Calculated properties

## Sc2HfIr3Ge3 (space group Amm2)
r2SCAN results
Hf quadrupolar coupling constant C$_Q$ (absolute value): 410 MHz
highest Hf NQR frequency: 87.9 MHz

## YCe$_3$Cs$_4$S$_8$ (space group No. 166)
r2SCAN+rVV10 shifted to the HSE06 gap results
photon energy at which the direct absorption coefficient reaches 1 μm⁻¹: 2.98 eV
calculated E$_{onset}$ − E$_g$: 0.17 eV
photon energy at which the direct absorption coefficient reaches 10 μm⁻¹: 5.26 eV
linear absorption coefficient (direct transitions, 589 nm): 0.00 per μm
limiting efficiency of a 0.5-micrometre-thick solar cell based on the direct absorption spectrum: 4.4 %

## Ta$_2$FeS$_6$ (space group No. 8), CB electrons
HSE06 + spin-orbit coupling results
Seebeck coefficient α for a doping density of 1e+18/cm³ at 900 K: -836 μV/K
Seebeck coefficient α for a doping density of 1e+19/cm³ at 900 K: -638 μV/K
Seebeck coefficient α for a doping density of 1e+20/cm³ at 900 K: -439 μV/K
Seebeck coefficient α for a doping density of 1e+21/cm³ at 900 K: -244 μV/K

## Hf$_2$MgO$_5$ (space group No. 63), aluminum substitutional on hafnium ($\mathrm{Al_{Hf}}$), Δμ at the growth limit of lowest defect ΔH$_f$
r2SCAN with HSE06 band edges results
remark: further charges may be stable
defect formation enthalpy with the Fermi energy at midgap: 0.58 eV

## TiRuIrPt (space group Pmmm)
r2SCAN results
platinum electric field gradient (V$_{zz}$): -5.11 ×10²¹ V/m²
η of the EFG at Pt: 0.28

## SrDy2S4 (space group Pnma)
r2SCAN results
polaron-renormalised hole mass: 1.8 m_0

## SrSb$_2$ (space group No. 11)
r2SCAN+rVV10 results
η of the EFG at Sr: 0.14

## In$_3$Fe$_2$Sr (space group No. 63)
r2SCAN results
strontium electric field gradient (V$_{zz}$): -3.74 ×10²¹ V/m²
η of the EFG at Sr: 0.09
Sr quadrupolar coupling constant C$_Q$ (absolute value): 27.6 MHz
highest Sr NQR frequency: 4.60 MHz
iron electric field gradient (V$_{zz}$): -5.38 ×10²¹ V/m²
η of the EFG at Fe: 0.72

## CuRuO(AsO4) (space group P-1)
r2SCAN shifted to the HSE06 gap results
refractive index at 589 nm in a direction 36° from the b axis: 2.33
refractive index at 589 nm in a direction 55° from the b axis: 2.92
RI at 589 nm (29° from the c axis): 4.10

## Rh (110)/ML MoSi$_2$N$_4$ junction
r2SCAN+rVV10 results
ΔE$_{vac}$ on adding the sheet: -0.933 eV

## PtRu$_3$Y$_2$ (space group No. 166)
r2SCAN results
η of the EFG at Ru: 0.65

## non-crystalline Si$_{0.4286}$N$_{0.5714}$, nickel substitutional on silicon ($\mathrm{Ni_{Si}}$), ⟨…⟩ over sites
HSE06 results
remark: this method failed its lab check in oxides; a learned potential made the glass
double acceptor level (−/2−) above E$_v$: 1.65 eV
double acceptor level (−/2−) below E$_c$: 2.56 eV
triple acceptor level (2−/3−) above E$_v$: 3.78 eV
triple acceptor level (2−/3−) below E$_c$: 0.43 eV

## Sc2Co2Al (space group Cmmm)
r2SCAN + spin-orbit coupling results
MAE/V: 0.038 MJ/m³
E$_{MCA}$: 0.0099 meV per magnetic atom
anisotropy field: 0.40 T
magnetic hardness parameter κ: 0.91
upper limit of the energy product: 12 kJ/m³

## rhombohedral BaTiO$_3$ (11$\bar{2}$0)/NbBO$_4$ (100) heterojunction
r2SCAN+rVV10 with HSE06 band edges results
VBO (BaTiO$_3$ relative to NbBO$_4$): -0.10 eV
CBO (BaTiO$_3$ relative to NbBO$_4$): -0.74 eV

## AuPd$_2$Rh (space group No. 166)
r2SCAN results
gold electric field gradient (V$_{zz}$): 4.81 ×10²¹ V/m²
η of the EFG at Au: 0.00
Au quadrupolar coupling constant C$_Q$ (absolute value): 63.6 MHz
highest Au NQR frequency: 31.8 MHz

## Zn$_2$HgO$_3$ (space group No. 43)
GW (G0W0 from HSE06) results
calculated minimum direct energy gap: 1.60 eV